First-principles data

## monoclinic Al₂Br₄CN₂ [C2/m]
r²SCAN+D4 results
electric field gradient V_zz at the N site: -3.35 10²¹ V/m²
η_Q(N): 0.65
position of the highest-frequency N-14 NQR line: 1.510 MHz

## monoclinic B₂CaO₆Zr [C2/m]
r²SCAN+rVV10 results
ΔH_f: -3.2 eV atom⁻¹

## orthorhombic AgGaHgSe₃ [C222₁]
r²SCAN results
volume: 26 A^3/atom

## cubic S₄SnSr₃ [Pm-3m]
r²SCAN+rVV10 results
crystal density: 3.99 g/cc
energy relative to competing phases: 25 meV atom⁻¹
cohesive energy of the solid: 4.68 eV atom⁻¹

## orthorhombic Li₂O₆TiW [Pnn2]
r²SCAN results
crystal density: 5.47 g/cc
energy relative to competing phases: 39 meV atom⁻¹
cohesive energy of the solid: 5.94 eV atom⁻¹

## orthorhombic ordered Mg₀.₅Zn₀.₅O [Pmc2₁]
a calculation of effective masses (r²SCAN on HSE06's structure, without spin-orbit coupling) results
effective hole mass m_h* along the direction of smallest mass: 1.29 mₑ
highest hole effective mass in any crystal direction: 18.85 mₑ
vertical energy spacing from the valence band edge to the next band below: 0.03 eV
closest approach in energy of the next band to the lowest conduction band in the vicinity of the CBM: 3.95 eV
smallest energy separation to the next band among states near the valence band maximum: 0.01 eV

## rhombohedral HgInNi₃S₂ [R-3m]
r²SCAN results
total magnetic moment per atom: 0.0 μB/atom

## monoclinic Hg₃O₄S [Cm]
HSE06 results
computed smallest direct gap: 2.37 eV